Simulation summary

Sc5Ag4Zn in P4/mmm, -4.5% uniaxial strain along [110] by r2SCAN+SOC → N(E) within ~0.2 eV of EF 0.729 states/eV per atom
Ba2Ag2S2Se in C2/m by M08-SO → theoretical direct band gap 3.780 eV
FeNiCo16 in C2/m by EAM (force field) → B0 174 GPa
SnNS3 in R-3 by rev-vdW-DF2 → E_form 0.12 eV per atom